Computed values

IrPtSi2 (Pmc21), (010) surface, 6.0 Å film by PBEsol → average nearest-neighbour interatomic distance 2.322 angstrom, separation of the film's two opposite outermost atomic planes 5.994 angstrom, minimum nearest-neighbour distance 2.301 angstrom
RuNiAl2 (No. 123), (110) surface, thickness t = 4.2 Å by PBEsol → average nearest-neighbour interatomic distance 2.467 angstrom, separation of the film's two opposite outermost atomic planes 2.135 angstrom, minimum nearest-neighbour distance 2.445 angstrom